Computed values

HSE06@PBE gives a (11-20)-oriented surface of In₂AlP₂As (P3m1) (8.3 Å film) a calculated band-gap energy of 2.0 eV.
DFT (PBE) gives Ca₂OsH₆ (Fm-3m) a mean atomic volume of 11 Å³/atom.
r2SCAN+rVV10 predicts that a (100)-oriented surface of nickel monoaluminide (C2/m) (21.4 Å film) (remark: doubtful: it includes the strain energy of another functional's geometry) has a surface formation energy of 2.4 J m-2.
MACE-MPA-0 (machine-learned potential) predicts that SnSiO4 (Cmmm) has a ΔEf of -2.2 eV/atom.
DFT (PBE) gives a (100)-oriented surface of WGeSi (I4mm) (4.9 Å film) a vacuum work function of 4.8 eV.
DFT (PBE) predicts that Sn substituting for Al (next to 6 Al and 6 Ti) in TiNbAlC (P-6m2) (12.5% Sn) has an electronic DOS in a window of about ±0.4 eV centered on the Fermi energy of 0.349 states/eV per atom.
r2SCAN meta-GGA predicts that a substitutional Sn impurity at the Hf site (next to 6 N) in Hf₄CN₃ (Pm-3m) (1 in 16) has an electronic DOS in a window of about ±0.4 eV centered on the Fermi energy of 0.275 states/eV per atom.
HSE06@PBE gives a (11-20)-oriented surface of yttrium orthoaluminate (R-3c) (10.5 Å film) a conduction band minimum below the vacuum level of 2.0 eV.
DFT (PBEsol) predicts that a neutral Ge vacancy in GeSiO4 (P-421m) (24-atom cell) (remark: doubtful: the moment doesn't fit the electron count, so bands are partly filled on this k-mesh) has a net spin magnetic moment per cell of 3.655 Bohr magnetons and a largest atomic spin magnetic moment of 0.467 Bohr magnetons.
r2SCAN meta-GGA predicts that TiV₃Al₂C₂ (P3m1) has an electronic DOS in a window of about ±0.4 eV centered on the Fermi energy of 0.487 states/eV per atom.
DFT (PBEsol) predicts that a substitutional Te impurity at the Sb site in ordered InP₀.₅Sb₀.₅ (R3m) (1 in 7) has an a-axis lattice constant of 4.405 Å, a c of 21.53 Å, an average bond length at the dopant site (4 nearest neighbors) of 2.883 Å and a volumetric strain based on volume per atom of 1.004 %.
r2SCAN+D3(BJ) predicts that a neutral Mg vacancy in beta-magnesium dichloride (under +1% of biaxial strain in the (0001) plane, 27-atom cell, Mg-rich) has a formation energy E_f of 8.7 eV.
DFT (PBE) predicts that In3Al2GaP3As3 (P31m) has a compression modulus of 61 GPa.
BLYP predicts that a neutral Mg-on-Si antisite defect in magnesium metasilicate (C2/m) (30-atom cell, from the pure elements) (remark: doubtful: it includes the strain energy of another functional's geometry) has a formation energy E_f of 3.1 eV.
DFT-LDA gives a (100)-oriented surface of lanthanum silver oxysulfide (P4/nmm) (8.1 Å film) a conduction band minimum below the vacuum level of 3.1 eV.
PBE+D4 gives a neutral Bi vacancy in LuBi2O4Cl (P4/mmm) (32-atom cell) (remark: doubtful) a net spin magnetic moment per cell of 1.857 Bohr magnetons and a largest atomic spin magnetic moment of 0.199 Bohr magnetons.
EAM (force field) predicts that the (110) surface of B2 WMo (Pm-3m) (13.5 Å film) has a surface formation energy of 2.4 J m-2.
r2SCAN+D4 predicts that a sheet of BiSb3Te6 (Pm) (1 layer) has an IP of 5.2 eV.
DFT (PBE) predicts that the (11-20) surface of NiTeSe (P3m1) (5.6 Å film) (remark: doubtful: it includes the strain energy of another functional's geometry) has a surface formation energy of 0.6 J m-2.
DFT (PBE) predicts that the (11-20) surface of Ga3AlAs2Sb2 (P3m1) (6.3 Å film) has a surface formation energy of 0.4 J m-2.
DFT (PBEsol) predicts that the (010) surface of MnP-type CrP (Pnma) (4.5 Å film) (remark: doubtful) has an average nearest-neighbor distance of 2.243 Å, a film thickness t from the outermost nuclear positions of 3.123 Å and a shortest interatomic distance d_min of 2.211 Å.
DFT (PBEsol) predicts that AlV₂Re (Fm-3m) has a calculated band-gap energy of 0.0 eV.
DFT (PBE) gives a neutral Al vacancy in aluminum antimonide (F-43m) (32-atom cell, Al-rich) (remark: doubtful) a formation energy E_f of 2.3 eV.
DFT (PBE) predicts that a (10-11)-oriented surface of rhombohedral antimony (R-3m) (10.8 Å film) has a surface formation energy of 0.3 J m-2.